SbAs3P12 (R3m) / HSE06+D3(BJ) (remark: doubtful: it includes the strain energy of another functional's geometry) / energy of mixing ΔE_mix (reference states: AsP3 and SbP3, both in space group R3m): 5.523 meV per atom
SbAsP6 (Pm) / PET-OMat-S (machine-learned potential) (remark: doubtful: it includes the strain energy of another functional's geometry) / energy of mixing ΔE_mix (reference states: AsP3 and SbP3, both in space group R3m): 4.408 meV per atom